Computed values

## bare a-HfO2 modified by 2:1 F-for-O replacement (10.0/nm²), recoil ejection of HfF from the surface, 21.07 eV recoil along the outward surface normal applied to HfF as a unit, bridging ligands included, 5 Hf-O, 2 Hf-F and 1 F-Hf surface bonds, Hf 3.97 Å beneath the topmost atom, 1.19 nm² supercell, T = 0 K, single MD trajectory, fragment taken as the kicked atoms with any ligands carried along, less any that detached
r²SCAN molecular dynamics results
remark: may be off, as the trajectory didn't conserve energy well; a learned potential made the glass
greatest force pulling the departing fragment back: 7.90 eV/Å
rise of the departing fragment at the greatest force: 0.76 Å

## initially bare Al(110), then modified (added O: 4.4 per nm²), recoil ejection of AlO from the surface, kick along the outward normal to the group AlO as a whole with ligands that it shared with its neighbours, which has 1 Al-Al, 3 Al-O and 1 O-Al bonds to the surface and whose Al lies 0.94 Å below the highest atom, 0.90 nm² cell at 0 K, one trajectory after a recoil of 11.85 eV, the departing fragment being the kicked atoms with any ligands that hung on them, less any that have broken away
r²SCAN molecular dynamics results
greatest force pulling the departing fragment back: 6.29 eV/Å
rise of the departing fragment at the greatest force: 0.98 Å